Simulation summary

Calculations on HfW2O8 (P-3m1) with r2SCAN+D3(BJ) yield a theoretical bandgap energy of 4.3 eV.

Calculations on cobalt cyanamide (P6_3/mmc, no. 194) with WC yield a theoretical bandgap energy of 0.0 eV.